Simulation summary

When monoclinic GeSi5N8 (Pm) is calculated with DFT (r2SCAN), the cell volume per atom is 11 Å³/atom.
We ran DFT (r2SCAN) on tetragonal Sc4Ir3Sn (P4/mmm) and found that its elastic shear modulus is 53 GPa and its modulus of elasticity is 142 GPa.
When TlSe-type InGaTe2 (I4/mcm) is calculated with r2SCAN+rVV10, the D_calc is 6.12 g/cc, the decomposition energy (negative if stable) is 79 meV per atom, the cohesive energy is 3.02 eV per atom and the total density of states (TDOS) at EF is 0.05 per eV per atom.
We ran DFT (PBEsol) on orthorhombic Ta3Re (Immm) and found that its total magnetic moment per atom is 0.0 Bohr magnetons per atom.
We ran DFT (r2SCAN) on rhodium(III) oxide(II) and found that its total magnetic moment per atom is 0.0 Bohr magnetons per atom.
When monoclinic CsAgZrS3 (P21/m) is calculated with DFT (r2SCAN), the elastic shear modulus is 19 GPa and the modulus of elasticity is 49 GPa.
When monoclinic SbSe2 (C2/m) is calculated with hybrid DFT (HSE06), the calculated bandgap energy is 1.2 eV.
When monoclinic La2ScZr4S10 (C2/m) is calculated with DFT (r2SCAN), the cell volume per atom is 21 Å³/atom.
We ran r2SCAN+U+rVV10 on a (010)-oriented surface of orthorhombic copper pyrovanadate (Cu2V2O7) (Cmcm) and found that its surface formation energy is 0.3 J/m2.
When interstitial Co in BeAl2SiN4 (Pc) is calculated with the study of a defect (r2SCAN, against HSE06's band edges), the formation energy of the defect with the Fermi level at mid-gap, under growth conditions that favour it is 5.76 eV and the Co_i formation energy (EF at midgap, elemental Co reference) is 5.76 eV.
We ran r2SCAN+rVV10 on monoclinic PtSbTe4 (P2/m) and found that its formation energy is -0.2 eV per atom.
We ran RPBE on monoclinic Cu3AsSe2S2 (C2) and found that its DFT-RPBE adsorption energy E_ads of H is -0.23 eV.